We ran PET-OMAD-S (machine-learned potential) on CuAu-ordered InGaSb2 (P-4m2) and found that its bulk elastic modulus is 43 GPa.
When Ti₂CoAl₃ (Pmm2, No. 25) is calculated with PET-OMat-S (machine-learned potential), the bulk elastic modulus is 120 GPa.
When Y4As2S3 (P-6m2) is calculated with SevenNet-l3i5 (machine-learned potential), the bulk elastic modulus is 69 GPa.
When Mg₃CdO₄ (Pm3̄m, No. 221) is calculated with MACE-MPA-0 (machine-learned potential), the bulk elastic modulus is 141 GPa.